First-principles data

compound & case & functional & remark & log10 of the rate constant of the forward reaction in s⁻¹ at 200 °C & log10 of the rate constant of the forward reaction in s⁻¹ at 300 °C & log10 of the rate constant of the forward reaction in s⁻¹ at 400 °C & lg(k_rev/s⁻¹) at 300 °C, site-normalised, unit coverages \\
\hline
the reaction CH3OH* → CH3O* + H* on Mo(110) precovered with 2.9 (CH3)3CN per nm² & 1.75 nm² cell & harmonic transition-state theory on optB88-vdW//rev-vdW-DF2 & the same calculation in rev-vdW-DF2 missed its lab check on clean surfaces' barriers & 11.8 & 12.0 & 12.1 & -2.7 \\